Experimentally, CaZn5 (P6/mmm) has a formation enthalpy of -138.1 kJ/mol (ξ). CaZn5 [P6/mmm] was studied in DFT-r2SCAN, where its formation energy equals -0.3 eV per atom. Sr2Rh7P6 [P-42_1m] was studied in DFT-r2SCAN, where its formation energy equals -1.0 eV per atom. alpha-CdSO4 [Pmn21] was studied in a learned potential, harmonic, on a structure that the potential relaxed and DFT didn't, where its lowest optical phonon at Γ (negative if imaginary) by a learned potential equals 67 cm⁻¹, its highest phonon at Γ without the LO shift by a learned potential equals 1166 cm⁻¹, its lowest phonon among the waves that double the cell (negative if imaginary) by a learned potential equals 39 cm⁻¹, its most imaginary phonon (negative, or 0 if there is none) by a learned potential equals 0 cm⁻¹, its top of the phonon spectrum by a learned potential equals 1269 cm⁻¹ and its mean phonon frequency by a learned potential equals 484 cm⁻¹. zinc-blende iron mononitride [F-43m] was studied in DFT-PBEsol, where its formation energy equals -0.3 eV per atom. Within Boltzmann equation in r2SCAN+U, with Cd's mass set to 300, Cd2Mn3O8 [C2/m] (temperature: 300, mass of: Cd, mass: 300.0) (remark: without scattering by spins) is found to have a mean lattice thermal conductivity at 300 K by the Boltzmann equation in r2SCAN+U, with one element's mass changed of 8.48 W/(m K), a lattice thermal conductivity in its best direction at 300 K by the Boltzmann equation in r2SCAN+U, with one element's mass changed of 10.20 W/(m K), a lattice thermal conductivity in its worst direction at 300 K by the Boltzmann equation in r2SCAN+U, with one element's mass changed of 7.15 W/(m K), a ratio of the best direction's lattice thermal conductivity to the worst's at 300 K by the Boltzmann equation in r2SCAN+U, with one element's mass changed of 1.43, a mean lattice thermal conductivity with one isotope of each element at 300 K by the Boltzmann equation in r2SCAN+U, with one element's mass changed of 8.63 W/(m K) and a lattice thermal conductivity along a at 300 K by the Boltzmann equation in r2SCAN+U, with one element's mass changed of 7.74 W/(m K). Within G0W0 from r2SCAN (with r2SCAN's spin-orbit coupling added), Cd3Te2S [Cc] is found to have a computed least direct gap by G0W0 with spin-orbit coupling of 1.52 eV and a computed excess of the least direct gap over the band gap by G0W0 with spin-orbit coupling of 0.00 eV. The (100) surface of KPaO3 [Pm-3m] was studied in DFT-r2SCAN, where its ionization energy equals 4.5 eV. HfMo2B2 [P4/mbm] was studied in DFT-r2SCAN, where its formation energy equals -0.5 eV per atom. Mn3Co4Ge6 [Cmm2] was studied in DFT-r2SCAN, where its volume equals 13 Å³ per atom. Ba5Sb2O2 [P4/mmm] was studied in G0W0 from r2SCAN (with r2SCAN's spin-orbit coupling added), where its computed least direct gap by G0W0 with spin-orbit coupling equals 1.11 eV and its computed excess of the least direct gap over the band gap by G0W0 with spin-orbit coupling equals 0.00 eV. Within r2SCAN with the coupling to phonons, Ca3Cu4Si4 [Immm] is found to have a Sommerfeld coefficient γ in r2SCAN of 16.56 mJ/(mol K²). Within DFT-HSE06, Ba2VBr6 [P2_1/c] is found to have a computed band gap of 4.2 eV. Within DFT-HSE06, BiScS3 [Pnma] is found to have a computed least direct gap of 2.24 eV. Within DFT-r2SCAN, W5N6 [P6_3/mcm] is found to have a formation energy of -0.3 eV per atom. cubic SrVO3 was studied in Meep, on r2SCAN+U, where its wire-grid extinction ratio at 193 nm equals 16.4 dB and its wire-grid transmittance at 193 nm equals 36 %. Within DFT-r2SCAN, B20 ruthenium monosilicide is found to have a lattice thermal conductivity along a at 300 K by the Boltzmann equation in r2SCAN of 15.96 W/(m K), a lattice thermal conductivity along b at 300 K by the Boltzmann equation in r2SCAN of 15.96 W/(m K), a lattice thermal conductivity along c at 300 K by the Boltzmann equation in r2SCAN of 15.96 W/(m K), a free path beyond which half of the heat is carried at 300 K by the Boltzmann equation in r2SCAN of 72.3 nm, a mean lattice thermal conductivity with one isotope of each element at 300 K by the Boltzmann equation in r2SCAN of 16.62 W/(m K) and a share of the heat-carrying phonons' scattering that is by four-phonon collisions at 300 K by the Boltzmann equation in r2SCAN of 3.5 %. Sc3TiN4 [R-3m] (spin-orbit: if heavy) was studied in anisotropic Eliashberg theory in r2SCAN, where its superconducting temperature by anisotropic Eliashberg theory in r2SCAN, with any correction for spin-orbit coupling equals 0.4 K. Within Boltzmann equation in r2SCAN, Hg2BeTe3 [Cc] (temperature: 300) is found to have a mean lattice thermal conductivity at 300 K by the Boltzmann equation in r2SCAN of 0.72 W/(m K), a lattice thermal conductivity in r2SCAN at 300 K in the worst direction of 0.67 W/(m K), a ratio of the lattice thermal conductivity in r2SCAN at 300 K in the best direction to that in the worst of 1.17, a mean width of the phonons, as a share of their frequency, in r2SCAN at 300 K of 4.9 % and a share of the lattice thermal conductivity that is tunnelling between modes at 300 K by the Boltzmann equation in r2SCAN of 13.02 %. Ag2InGaS4 [I-42m] was studied in DFT-r2SCAN, where its volume equals 23 Å³ per atom. Aurivillius-phase SBT [Cmc2_1] was studied in DFT-HSE06, where its magnetic moment equals 0.0 μB per atom. Within DFT-r2SCAN, Ba3P4 [Fdd2] is found to have a formation energy of -1.2 eV per atom. C8N2F4 [C2] was studied in r2SCAN+rVV10, where its magnetic moment equals 0.0 μB per atom. Ti3H4 [Fd-3m] was studied in DFT-r2SCAN, where its density equals 3.96 g/cm³, its energy above competing phases equals 38 meV/atom, its cohesive energy equals 3.78 eV/atom and its states at Fermi level equals 0.04 per eV per atom. Within DFT-r2SCAN, TlBa2TaO6 [Fm-3m] is found to have a volume of 15 Å³ per atom.